CaPdPb intermetallic in P-62m, no. 189, (11-21)-oriented surface
functional: r²SCAN
H2S adsorption energy ΔE_ads in the molecular state from r2SCAN: -0.57 eV

Pd4CuGaP (palladium copper gallium phosphide) in P4/mmm, no. 123, (001)-oriented surface
functional: r²SCAN
H2S adsorption energy ΔE_ads in the molecular state from r2SCAN: -0.30 eV

Sc2Pt3Si5 (scandium platinum silicide) in Cmc21, no. 36, (010)-oriented surface
functional: r²SCAN
H2S adsorption energy ΔE_ads in the molecular state from r2SCAN: -0.50 eV